DFT results

We ran r²SCAN on Cu1 Hf1 In1 S1 Te2 (Cmcm) and found that its mean Bader basin volume V_Bader of Cu is 13.6 Å³, its mean Bader basin volume V_Bader of In is 26.7 Å³, its mean Bader basin volume V_Bader of Hf is 14.1 Å³, its mean Bader basin volume V_Bader of Te is 35.9 Å³ and its mean Bader basin volume V_Bader of S is 23.6 Å³. We ran r²SCAN+rVV10 on Bi2 S1 Te2 (P2₁/m) and found that its average electron effective mass is 0.14 m0. We ran r²SCAN+rVV10 on Ba1 Te3 V1 (Cmc2₁) and found that its formation energy is -1.0 eV atom⁻¹. When C1 Ge2 Mn6 N1 (P4̄m2) is calculated with r²SCAN, the K0 is 105 GPa.